crystal	case	theory	remark	lower limit of log10 of the uptake-rate ratio Ru(0001)/SiOCH at 150 °C	upper limit of log10 of the uptake rate on Ru(0001) over that on SiOCH at 150 °C
bare Ru(0001) vs. methylated a-SiO₂ as a SiOCH model (2.8 nm⁻² Si-CH₃, 1.4 nm⁻² OH)	initial uptake of bis(ethylcyclopentadienyl)ruthenium after the inhibitor butanal (100 Pa; a layer with a one-molecule gap in each cell wherever it stays), precursor at 10 Pa	transition-state theory on r²SCAN+rVV10 (no better than guessing on published processes)	this method missed its lab check on sticking probabilities; first steps on ideal surfaces, not a film's selectivity; one patch of a glass that a learned potential made; the limits are for a further step that takes 1 s or no time; the slab may have a lower form; this approach missed its lab check on selectivity; uptake on Ru(0001) may be too high; uptake on SiOCH may be too high	18.8	22.8